Computed values

Compound & Space group & System & Method & Remark & Result \\
\hline
O at an interstitial site in low-density amorphous InGaZnO$_4$, ρ = 4.75 g cm⁻³ & - & at a site where it rests at charge 0 as a peroxide ion, with O bonded to Ga at 1.90 Å, In at 2.28 Å, and O bonded to Zn at 2.15 Å, In at 2.25 Å, In at 2.26 Å, Fermi level at the conduction band minimum, against ½O2 & HSE06 & a learned potential made the glass; not checked against measurements, and a related check on crystals missed; a single hole may be bound too weakly; one site in one model; includes a lasting rearrangement of the glass; a lower form of another sort isn't counted & formation energy (charge -1) 0.10 eV \\
amorphous In-Zn oxide (In:Zn = 2:1) & - & metal with a share of the trapped electrons at interstitial H (charge -1; with two electrons trapped on metals) & HSE06 on r2SCAN geometries & such values missed their lab check, which had only other elements; a learned potential made the glass; most sites may ionize in a larger cell; some sites aren't minima in HSE06; most sites include a lasting rearrangement of the glass; most sites are probably less stable than at charge +1 & size of the quadrupole coupling C_Q of ¹¹⁵In (mean over 49 sites where that is In) 242 MHz; size of the quadrupole coupling C_Q of ¹¹⁵In (lowest of 49 sites where that is In) 86 MHz; size of the quadrupole coupling C_Q of ¹¹⁵In (highest of 49 sites where that is In) 462 MHz; scatter (1σ) of the size of the quadrupole coupling C_Q of ¹¹⁵In (over 49 sites where that is In) 94 MHz; size of the quadrupole coupling C_Q of ¹¹⁵In (mean over the 10 sites where it's bonded to 3 O) 287 MHz; size of the quadrupole coupling C_Q of ¹¹⁵In (mean over the 32 sites where it's bonded to 4 O) 243 MHz \\
monoclinic HfO$_2$ & P2$_1$/c, no. 14 & pair made of a substitutional N impurity at the O site and Li at an interstitial site, charge -1, spin 1/2, on the O site with 4 Hf at a mean 2.20 Å, about C1 symmetry, nucleus: Li with 3 O at 1.81 to 2.03 Å, 1 N at 2.04 Å and 6 Hf at 2.51 to 2.81 Å, part of the defect, 2.8 Å from the atom with the most spin & r2SCAN on HSE06 geometries & this charge is never the stable one & isotropic ⁷Li hyperfine coupling a 43.6 MHz; axial ⁷Li hyperfine coupling b (A∥ = a + 2b) 3.22 MHz; quadrupole coupling eQVzz/h of ⁷Li -0.11 MHz; net spin on the atom (in its Voronoi cell) 0.146 electrons \\
3-atom Bi nucleus on a substrate-free MoS$_2$ monolayer with one S vacancy for every 16 top S sites & - & lowest form found, unreacted with the surface & r2SCAN+rVV10 & this method missed its lab check & binding energy per atom against free atoms (positive if bound) 2.05 eV \\
amorphous In-Ga-Zn-O (In:Ga:Zn = 2:1:2) & - & Zn atom (bonded to 4 O; 3.65 Å from the defect) at an O vacancy (charge +2; the missing O was bonded to 2 In and 1 Ga; nearest metals Ga at 2.0 Å, In at 2.4 Å, In at 2.4 Å, Zn at 3.1 Å and Ga at 3.3 Å) & HSE06 on r2SCAN geometries & such values missed their lab check; a learned potential made the glass & quadrupole coupling C_Q of ⁶⁷Zn 16.4 MHz \\
gaseous AlCl2(OPh) & - & name: dichloro(phenoxo)aluminium & binary-encounter-Bethe (BEB) theory on G0W0 levels//ωB97X-D3(BJ) & not checked against measurements & electron energy at the peak of the ionization cross section 72 eV \\
Cu(P(CH3)3)(acac) adsorbed on Al/Cu-terminated θ-CuAl2(101) & - & acac: acetylacetonate & r2SCAN+rVV10//rev-vdW-DF2 & the same calculation in rev-vdW-DF2 missed its lab check on binding energies; some starts fell apart, so it may be short-lived & harmonic free energy of adsorption at 10 Pa (200 °C) -1.56 eV; harmonic free energy of adsorption at 10 Pa (300 °C) -1.26 eV; harmonic free energy of adsorption at 10 Pa (400 °C) -0.96 eV \\
single V atom on freestanding 1T-TiS$_2$ monolayer with one S vacancy in the top S layer & - & where it lands from above & r2SCAN+rVV10 & - & Bader charge of V 0.91 e; Hirshfeld moment of V 3.05 μB; net spin moment 1 μB; shortest V-S distance 2.35 Å; shortest V-Ti distance 2.95 Å \\
lone Cr adatom at a square-microfaceted A step on Ir(111) & - & - & PBEsol & the same calculation in r2SCAN+rVV10 missed its lab check on metal adatoms & adsorption energy at the step's foot, from the free atom (negative if bound) -5.127 eV \\
Ge-Ge bond cleavage by HF in the germanium cluster model Ge(OH)$_2$F-GeH$_3$ in water & - & 3 further explicit waters, etchant at 1 mol/L, associative path & ωB97M-V/C-PCM//B3LYP-D4 & this method missed its lab check; ωB97M-V's barriers for Ge and SiGe are far above those from measured etch rates & Gibbs energy barrier at 25 °C (largest rise from the reactants or any minimum reached first) 177.2 kJ/mol; log10 of the Eyring rate per bond in s⁻¹ (25 °C, 1 mol/L of etchant) -18.2 \\
CoFe & Pm-3m & in shear on (110) along [001], other stresses relaxed & PBEsol & - & strain normal to the plane (at 1.4% shear strain) 0.0 %; strain normal to the plane (at 3.5% shear strain) 0.2 %; strain normal to the plane (at 7% shear strain) 0.9 %; strain normal to the plane (at 10.5% shear strain) 2.0 %; strain normal to the plane (at 14% shear strain) 3.3 %; strain normal to the plane (at 17.5% shear strain) 4.8 % \\
cyclo[CCHCHCHCCHCHCH]* → CHCHCCHCHCHCCH* on Rh(100) & - & - & optB88-vdW//rev-vdW-DF2 & not checked against measurements & reaction energy (each species adsorbed separately) -1.28 eV \\
the reaction CH3NC(CH3)O* + O* → CH3C(O)NCH2* + OH* on Cu(111) & - & - & RPBE//rev-vdW-DF2 & - & activation barrier from the separately adsorbed reactants 1.11 eV \\
amorphous oxide of In and Zn in the atomic ratio 1:2 & - & O atom (bonded to 1 In and 2 Zn; 3.56 Å from the defect) at an O vacancy holding one H (charge +1; as H on metal; the missing O was bonded to 1 In and 3 Zn; nearest metals Zn at 1.7 Å, Zn at 2.0 Å, Zn at 2.3 Å, In at 2.8 Å and In at 3.1 Å) & LAK on r2SCAN geometries & such values missed their lab check; a learned potential made the glass; includes a lasting rearrangement of the glass & quadrupole coupling C_Q of ¹⁷O 2.58 MHz \\
thermal ALD of Ti5Si3 on Si/Ti-terminated Ti5Si3(0001) from TiCpCl3, then SiH4 & - & doses: 10 Pa for 2 s then 100 Pa for 10 s, with 5 s purges & a mean-field microkinetic model on r2SCAN+rVV10//rev-vdW-DF2 (worse than guessing on published processes) & this model missed its lab check; the model has no sink for the precursor's carbon, so any that stays limits growth; no growth of Ti5Si3, with solid SiC favoured; that may be false, as this functional puts deposition too far uphill & net Si growth per cycle (300 °C) 0.00 atoms/nm²; net Ti growth per cycle (300 °C) 0.00 atoms/nm²; net Si growth per cycle (400 °C) 0.00 atoms/nm²; net Ti growth per cycle (400 °C) 0.00 atoms/nm² \\
P diffusion along the (21-31) twin boundary in hcp Ru & - & - & PBEsol & the same calculation in r2SCAN missed its lab check & energy of the substitutional P above the most stable state of P there 0.18 eV; energy of the pair of substitutional P and a vacancy on Ru sites above the most stable state of P there 1.48 eV; energy of the P interstitial or interstitialcy above the most stable state of P there 0.00 eV \\
GaN(0001) with three Cl for every four top Ga atoms & - & one impact of a neutral 5 eV H atom, incident along the normal, on a line that passes 1.42 Å from Cl 1.8 Å above the top and 0.16 Å from Ga 0.1 Å below the top, slab at 0 K, at the moment of the greatest force on the projectile & r2SCAN molecular dynamics & one trajectory, not a mean & force on the projectile 19.3 eV/Å \\
additional F atom in a-Ta$_{50}$C$_{25}$N$_{25}$ & - & in one cell, at the most stable site, with nearby atoms Ta 2.24, Ta 2.25, Ta 2.27, Ta 2.52, N 2.57 Å away, without zero-point energy & r2SCAN & not checked against measurements; the glass itself settled at a site, which makes this unsure; a most stable site has a host atom moved to another place, and a lower one may have been missed; a learned potential made the glass & solution energy at the most stable site (per atom, from F2 gas) -3.90 eV \\
HfN & Fm-3m & in tension along [110], other stresses relaxed & r2SCAN & not checked against measurements; approximate; only a few wavevectors were tested & true stress at the first instability (by a soft phonon) 44.6 GPa; engineering tensile strain at the first instability 19.9 % \\
wurtzite GaN with Be on 8.33% of the cation sites and Sn on 8.33% of the cation sites & - & stress-free, one quasi-random Ga40Be4Sn4N48 cell, lowest unconstrained path found for polarization reversal in 48 formula units & r2SCAN & not checked against measurements & switching barrier 106.8 meV per formula unit \\
amorphous oxide of Ga and Zn in the atomic ratio 1:1 & - & O atom (bonded to 2 Ga and 1 Zn at 1.87 to 2.01 Å), defect-free, quenched sample 8 & r2SCAN with semicore states & such values missed their lab check; a learned potential made the glass & quadrupole coupling C_Q of ¹⁷O -3.04 MHz \\
aqueous reaction SiF$_3$(SiH(SiH$_3$)$_2$) + H$_2$O$_2$ → SiF$_3$(OSiH(SiH$_3$)$_2$) + H$_2$O & - & undissociated molecules at 1 mol/L in pure water, no explicit solvent & PBE0-D3(BJ)/SMD//B3LYP-D4 & checked against only a few measurements & Gibbs energy of reaction at 25 °C -487.4 kJ/mol \\
diamond (C) & - & pair made of a Be substitutional and a S substitutional, charge -1, spin 1/2, about Cs symmetry & r2SCAN on HSE06 geometries & - & net spin on all the Be atoms 0.00 electrons; net spin on all the C atoms 0.74 electrons; net spin on all the S atoms 0.26 electrons \\
ordered In$_{0.5}$Ga$_{0.5}$As & - & In primary knock-on atom (PKA), CuAu-ordered zinc blende structure, bonded to 4 As, 144-atom cell at 0 K, kicked about 3° off [001], 50° from pointing at a bonded neighbour, on a line that passes 2.0 Å from the As atom 1.7 Å ahead, one trajectory after a recoil of 18.8 eV & r2SCAN molecular dynamics & - & potential energy over the perfect crystal's (at 7.02 fs) 0.70 eV; potential energy over the perfect crystal's (at 11.13 fs) 1.61 eV; potential energy over the perfect crystal's (at 15.36 fs) 2.67 eV; potential energy over the perfect crystal's (at 22.02 fs) 3.94 eV; potential energy over the perfect crystal's (at 33.93 fs) 4.28 eV; potential energy over the perfect crystal's (at 49.04 fs) 4.70 eV \\
InGaZnO4 (R3m) with Ta on 11.1% of the Ga sites (1.4×10²¹ cm⁻³) & - & crystal with Ga and Zn in separate layers, periodic array of neutral dopants, at the undoped r2SCAN lattice, site symmetry m, no spin-orbit coupling & r2SCAN & the same calculation in HSE06 missed its lab check; another form is close in energy, and other methods may prefer it & computed change in the band gap on doping (between the host-like band edges) 0.075 eV \\
cleavage of the Si-H bond of Si(GeH$_3$)$_3$-H (a cluster model of SiGe) by HF with H$_3$O⁺ in aqueous solution & - & 3 further explicit waters, etchant at 1 mol/L, its parts already together, direct path with no adduct & ωB97M-V/SMD//B3LYP-D4 & this method missed its lab check & Gibbs energy barrier at 25 °C (largest rise from the reactants or any minimum reached first) 108.8 kJ/mol; log10 of the Eyring rate per bond in s⁻¹ (25 °C, 1 mol/L of preassociated etchant) -6.3 \\
wurtzite AlN & - & pair made of a substitutional Ge impurity at the Al site and a substitutional Zr impurity at the Al site, charge +1, spin 1/2, about Cs symmetry, nucleus: Ge with 4 N at 1.85 to 1.89 Å, part of the defect, 3.35 Å from the atom with the most spin & r2SCAN on HSE06 geometries & this charge is never the stable one; the isotropic part lacks core polarization & isotropic ⁷³Ge hyperfine coupling a -61.3 MHz; axial ⁷³Ge hyperfine coupling b (A∥ = a + 2b) -1.19 MHz \\
Al$_3$Zr$_4$ & P6/mmm, no. 191 & vacancies created by randomly removing Zr atoms, 6.2 per 100 lattice sites, or 11% of the Zr sites, begun with parallel moments & PBEsol & many defects may have changed form on relaxing; relaxed without spin & mean size of an atom's magnetic moment 0.00 μB; largest size of an atom's magnetic moment 0.02 μB \\
reaction Ni(CH2CHCH2)(Cp)* → Ni(Cp)* + CH2CHCH2* on Ni/Si-terminated NiSi(111) precovered with 3.5 CH3 per nm² & - & 1.16 nm² cell & RPBE//rev-vdW-DF2 & the layer rearranges into a higher form than its reference, and a lower one may exist; DFT didn't follow the whole path; the reactant is unbound in this method, so this means little & activation barrier from the adsorbed reactant 0.54 eV \\
SiO$_2$/4H-SiC(11$\bar{2}$0) interface with one nearby Si atom replaced by C & - & 2.0 Å into the amorphous SiO2 from interface 2, at a site bonded to 1 C + 3 O & HISS & one site in one model; shallow levels aren't counted; includes a wider rearrangement of the stack; its depth differs with its charge & stable charge with the Fermi level at the VBM of 4H-SiC 1 e; stable charge with the Fermi level at the CBM of 4H-SiC -2 e \\
rock-salt PbSe & Fm-3m & interstitial W & r2SCAN+rVV10 with HSE06 band edges & a lower state may be missing; a further charge may be stable; this method missed its lab check & highest stable charge 4 e; lowest stable charge 2 e \\
lone Ir adatom at a square-microfaceted A step on Al(111) & - & - & RPBE & the same calculation in r2SCAN+rVV10 missed its lab check on barriers; the adatom is metastable, as it's lower once it enters or rearranges the surface; it may sink or react before it hops & hopping barrier on the upper terrace 0.216 eV; hopping barrier along the step's foot 0.816 eV \\